compound & system & method & remark & result \\
\hline
Mo(110) (clean surface) & reaction MoO2Cl2 → MoO2Cl2* (between the inhibitors) at a full inhibitor layer of pivalic acid (bound by tBuCOOH → C5H9O* + O* + ½ H2; 2.6 per nm²), 1.54 nm² slab cell, gas phase at 10 Pa & transition-state theory on r2SCAN+rVV10 & not checked against measurements; from a constrained structure, not a true saddle; the inhibitors move aside, over an unknown barrier; the top may be a constrained point on the way into the layer; with estimated vibrations & log10(r_net / s⁻¹) per site at 250 °C, competing reactions neglected -0.2; log10(r_net / s⁻¹) per site at 400 °C, competing reactions neglected -0.2; log10(r_net / s⁻¹) per site at 550 °C, competing reactions neglected -0.2 \\
amorphous SiO₂ surface with an OH density of 4.1 nm⁻² & reaction O-[C6H15Si]* + MoO2Cl2 → O-MoOCl2(O[C6H15Si])* at a full inhibitor layer of butyl(dimethylamino)dimethylsilane (bound by SiMe2(nBu)(NMe2) + H* → SiC6H15* + C2H7N; 2.1 per nm²), less one molecule per cell,, 1.45 nm² slab cell, gas phase at 10 Pa & transition-state theory on optB88-vdW//r2SCAN+rVV10 & not checked against measurements; an unconfirmed saddle; one patch of a glass that a learned potential made; the product can fall back, so it assumes a further step that takes 1 s; the slab has a lower form; with estimated vibrations & log10(r_net / s⁻¹) per site at 250 °C, competing reactions neglected -8.2; log10(r_net / s⁻¹) per site at 400 °C, competing reactions neglected -9.1; log10(r_net / s⁻¹) per site at 550 °C, competing reactions neglected -10.0 \\
Ru(0001) (clean surface) & reaction HfCp(NMe2)3 → C11H22HfN3* + H* (by C-H scission; HfCp(NMe2)3 = (cyclopentadienyl)tris(dimethylamido)hafnium) at a full inhibitor layer of 1,3-dimethylimidazol-2-ylidene (bound by IMe → C5H7N2* + ½ H2; 3.8 per nm²), less one molecule per cell,, 1.57 nm² slab cell, gas phase at 10 Pa & transition-state theory on r2SCAN+rVV10 & not checked against measurements; a product has no bond to the surface, and might desorb; assumes that the H is carried off; with estimated vibrations & log10(r_net / s⁻¹) per site at 150 °C, competing reactions neglected -10.1; log10(r_net / s⁻¹) per site at 250 °C, competing reactions neglected -9.5; log10(r_net / s⁻¹) per site at 350 °C, competing reactions neglected -9.1 \\
amorphous Si₃N₄ film surface with NH₂ and NH site densities of 4.3 and 4.3 nm⁻², respectively & reaction [C2H3O2]* + MoO2Br2 → Br* + [C2H3O2]MoO2Br at a full inhibitor layer of acetic acid (bound by AcOH + NH2* → C2H3O2* + NH3; 4.3 per nm²), less one molecule per cell,, 1.16 nm² slab cell, gas phase at 10 Pa & transition-state theory on HSE06-D3(BJ)//r2SCAN+rVV10 & not checked against measurements; from a constrained structure, not a true saddle; its edge-sharing tetrahedra may be unusually reactive; one patch of a glass that a learned potential made; the slab has a lower form; with estimated vibrations & log10(r_net / s⁻¹) per site at 250 °C, competing reactions neglected -7.9; log10(r_net / s⁻¹) per site at 400 °C, competing reactions neglected -5.8; log10(r_net / s⁻¹) per site at 550 °C, competing reactions neglected -4.8 \\
amorphous Al2O3 with 7.2 OH per nm², carrying the product of Mo(cht)(CO)3 → Mo(cht)(CO)2* + CO & reaction Mo(cht)(CO)2* + H2 → MoH(CO)2(cht·H)*, 1.11 nm² slab cell, gas phase at 10 Pa & transition-state theory on optB88-vdW//r2SCAN+rVV10 & not checked against measurements; a higher saddle may lie on the way; one patch of a glass that a learned potential made; the product can fall back, so it assumes a further step that takes 1 s; the slab has a lower form; with estimated vibrations & log10(r_net / s⁻¹) per site at 150 °C, competing reactions neglected -17.7; log10(r_net / s⁻¹) per site at 250 °C, competing reactions neglected -16.3; log10(r_net / s⁻¹) per site at 350 °C, competing reactions neglected -15.3; log10(r_net / s⁻¹) per site at 450 °C, competing reactions neglected -14.6 \\
amorphous HfO₂ surface with an OH density of 6.7 nm⁻² & reaction O-[C4H12NSi]* + HfI4 → O-HfI3* + [C4H12NSi]I at a full inhibitor layer of bis(dimethylamino)dimethylsilane (bound by SiMe2(NMe2)2 + H* → SiC4H12N* + C2H7N; 1.7 per nm²), 1.19 nm² slab cell, gas phase at 10 Pa & transition-state theory on rev-vdW-DF2//r2SCAN+rVV10 & not checked against measurements; an unconfirmed saddle; one patch of a glass that a learned potential made; with estimated vibrations & log10(r_net / s⁻¹) per site at 150 °C, competing reactions neglected -19.5; log10(r_net / s⁻¹) per site at 250 °C, competing reactions neglected -16.3; log10(r_net / s⁻¹) per site at 350 °C, competing reactions neglected -14.1 \\
Cu(111) (clean surface) & reaction Ru(tmm)(CO)3 → Ru(tmm)(CO)2* + CO* (Ru(tmm)(CO)3 = tricarbonyl(trimethylenemethane)ruthenium) at a full inhibitor layer of diethyl sulfide (bound by Et2S → C4H9S* + ½ H2; 2.7 per nm²), 1.48 nm² slab cell, gas phase at 10 Pa & transition-state theory on optB88-vdW//r2SCAN+rVV10 & not checked against measurements; the inhibitors move aside, over an unknown barrier; the product can fall back, so it assumes a further step that takes 1 s; the top may be a constrained point on the way into the layer; with estimated vibrations & log10(r_net / s⁻¹) per site at 150 °C, competing reactions neglected -22.4; log10(r_net / s⁻¹) per site at 250 °C, competing reactions neglected -20.7; log10(r_net / s⁻¹) per site at 350 °C, competing reactions neglected -19.4 \\
W(110) (clean surface) & reaction [C6H13S]* + Hf(NMe2)4 → NMe2* + [C6H13S]Hf(NMe2)3 (Hf(NMe2)4 = tetrakis(dimethylamido)hafnium) at a full inhibitor layer of hexanethiol (bound by HexSH → C6H13S* + ½ H2; 6.1 per nm²), less one molecule per cell,, 1.48 nm² slab cell, gas phase at 10 Pa & transition-state theory on rev-vdW-DF2//r2SCAN+rVV10 & not checked against measurements; from a constrained structure, not a true saddle; the final products' energy is unknown; the reference layer relaxed to a lower form; with estimated vibrations & log10(r_net / s⁻¹) per site at 150 °C, competing reactions neglected -81.6; log10(r_net / s⁻¹) per site at 250 °C, competing reactions neglected -67.3; log10(r_net / s⁻¹) per site at 350 °C, competing reactions neglected -57.5 \\
amorphous WO₃ slab with a surface OH density of 4.1 per nm², modeling the native oxide on tungsten & reaction MoCl5 → MoCl4* + Cl* at a full inhibitor layer of butylphosphonic acid (bound by BuPO3H2 + OH* → PC4H10O3* + H2O; 1.4 per nm²), 1.46 nm² slab cell, gas phase at 10 Pa & transition-state theory on optB88-vdW//r2SCAN+rVV10 & not checked against measurements; from a constrained structure, not a true saddle; in the adsorbed product the ligand only bridges to the surface; one patch of a glass that a learned potential made; the product can fall back, so it assumes a further step that takes 1 s; with estimated vibrations & log10(r_net / s⁻¹) per site at 250 °C, competing reactions neglected -7.7; log10(r_net / s⁻¹) per site at 400 °C, competing reactions neglected -9.0; log10(r_net / s⁻¹) per site at 550 °C, competing reactions neglected -9.8 \\
TiN(100) (clean surface) & reaction MoF6 → MoF5* + F* at a full inhibitor layer of 3-hexyne (bound by hexyne → C6H9* + ½ H2; 2.8 per nm²), 1.78 nm² slab cell, gas phase at 10 Pa & transition-state theory on optB88-vdW//r2SCAN+rVV10 & not checked against measurements; its electronic state is in doubt; no saddle was found; the product can fall back, so it assumes a further step that takes 1 s; the products lie above the transition state; with estimated vibrations & log10(r_net / s⁻¹) per site at 250 °C, competing reactions neglected 0.1; log10(r_net / s⁻¹) per site at 400 °C, competing reactions neglected 0.0; log10(r_net / s⁻¹) per site at 550 °C, competing reactions neglected 0.0 \\
amorphous TiO₂ surface with an OH density of 4.1 nm⁻² & reaction HfCp2Me2 → Hf(C5H5)2Me* + Me* (HfCp2Me2 = bis(cyclopentadienyl)dimethylhafnium), 1.46 nm² slab cell, gas phase at 10 Pa & transition-state theory on r2SCAN+rVV10 & this method missed its lab check on sticking probabilities; a lower path may exist; one patch of a glass that a learned potential made; the product can fall back, so it assumes a further step that takes 1 s; with estimated vibrations & log10(r_net / s⁻¹) per site at 150 °C, competing reactions neglected 0.1; log10(r_net / s⁻¹) per site at 250 °C, competing reactions neglected -3.0; log10(r_net / s⁻¹) per site at 350 °C, competing reactions neglected -5.1; log10(r_net / s⁻¹) per site at 450 °C, competing reactions neglected -6.6 \\
H-terminated Si₀.₅Ge₀.₅(100)-(2×1) (one H per dimer atom) & reaction Si-H* + SiMe3(NMe2) → Si-SiMe3* + HNMe2 (SiMe3(NMe2) = (dimethylamino)trimethylsilane), 1.22 nm² slab cell, gas phase at 10 Pa & transition-state theory on optB88-vdW//r2SCAN+rVV10 & r2SCAN+rVV10 missed its lab check on sticking probabilities; one random arrangement of the alloy; with estimated vibrations & log10(r_net / s⁻¹) per site at 150 °C, competing reactions neglected -11.3; log10(r_net / s⁻¹) per site at 250 °C, competing reactions neglected -9.5; log10(r_net / s⁻¹) per site at 350 °C, competing reactions neglected -8.3; log10(r_net / s⁻¹) per site at 450 °C, competing reactions neglected -7.3 \\
amorphous Ta2O5 with 4.7 OH per nm², carrying the product of O-H* + MoO2Cl2 → O-MoO2Cl* + HCl & reaction MoO2Cl* + H2 → MoHOCl(OH)*, 1.27 nm² cell, gas at 10 Pa & transition-state theory on rev-vdW-DF2//r2SCAN+rVV10 & not checked against measurements; one patch of a glass that a learned potential made; the adsorbed and transition states count from slightly different forms of the surface; the precursor's own reaction is doubtful; the product can fall back, so it assumes a further step that takes 1 s; the reference surface relaxed to a lower form; the slab has a lower form; with estimated vibrations & log10(r_net / s⁻¹) per site at 150 °C, competing reactions neglected -16.6; log10(r_net / s⁻¹) per site at 250 °C, competing reactions neglected -15.6; log10(r_net / s⁻¹) per site at 350 °C, competing reactions neglected -14.9; log10(r_net / s⁻¹) per site at 450 °C, competing reactions neglected -14.5 \\
AlN(0001), with NH2 on three in four of the top Al atoms and NH3 on the rest & reaction N-H* + Ru(dmpd)2 → N-Ru(dmpd)* + Hdmpd (Ru(dmpd)2 = bis(2,4-dimethylpentadienyl)ruthenium), 1.00 nm² cell, gas at 10 Pa & transition-state theory on ωB97M-V//r2SCAN+rVV10 & r2SCAN+rVV10 missed its lab check on sticking probabilities; a lower path may exist; an upper limit; the polar slab has an unscreened field & log10(r_net / s⁻¹) per site at 150 °C, competing reactions neglected -25.4; log10(r_net / s⁻¹) per site at 250 °C, competing reactions neglected -20.7; log10(r_net / s⁻¹) per site at 350 °C, competing reactions neglected -17.5; log10(r_net / s⁻¹) per site at 450 °C, competing reactions neglected -15.1 \\
Si(100)-(2×1):H with one H per dimer atom & reaction Si-H* + BuPO3H2 → Si-O2P(OH)Bu* + H2 (BuPO3H2 = butylphosphonic acid), 1.18 nm² slab cell, gas phase at 10 Pa & transition-state theory on HSE06-D3(BJ)//r2SCAN+rVV10 & r2SCAN+rVV10 missed its lab check on sticking probabilities & log10(r_net / s⁻¹) per site at 150 °C, competing reactions neglected -3.3; log10(r_net / s⁻¹) per site at 250 °C, competing reactions neglected -3.3; log10(r_net / s⁻¹) per site at 350 °C, competing reactions neglected -3.2; log10(r_net / s⁻¹) per site at 450 °C, competing reactions neglected -3.1 \\
hydroxylated monoclinic ZrO₂(1̄11) facet bearing 4.5 bridging OH groups per square nanometer & reaction O-H* + Ru(EtCp)2 → O-Ru(EtCp)* + EtCpH (Ru(EtCp)2 = bis(ethylcyclopentadienyl)ruthenium) at a full inhibitor layer of bis(dimethylamino)dimethylsilane (bound by SiMe2(NMe2)2 + H* → SiC4H12N* + C2H7N; 2.3 per nm²), 1.33 nm² slab cell, gas phase at 10 Pa & transition-state theory on r2SCAN+rVV10 & not checked against measurements; from a constrained structure, not a true saddle; the final products' energy is unknown; the reference layer relaxed to a lower form; with estimated vibrations & log10(r_net / s⁻¹) per site at 150 °C, competing reactions neglected -75.2; log10(r_net / s⁻¹) per site at 250 °C, competing reactions neglected -61.2; log10(r_net / s⁻¹) per site at 350 °C, competing reactions neglected -51.6 \\